Computed values

compound & case & method & distance from Ge to its nearest bonded neighbor at the lowest-energy domain-wall site [Å] & AIM charge of Ge (Bader partitioning) at its optimal site at the domain wall [e] & shortest bond distance around Ge in the more stable domain [Å] & Bader charge on Ge in the energetically favored domain [e] \\
\hline
Ge on the Ga site at the 180° domain boundary on the (21$\bar{3}$0) plane in wurtzite GaN & an IDB* with a kink every 2½ cells, whose step moves those kinks, charge +1, one defect per 87 Å² of wall & r2SCAN+rVV10 & 1.86 & 2.10 & 1.88 & 2.07 \\